## H-terminated Ge(001)-(2×1) except at the reaction site, reaction BH3(g) → BH2* + H* (dissociative adsorption) at the two atoms of one dimer (bare Ge and bare Ge), 2.56 nm² surface cell
r²SCAN+rVV10 results
remark: other bonds change too
product-state bond length of the newly formed B–Ge bond: 2.00 Å
product-state bond length of the newly formed H–Ge bond: 1.55 Å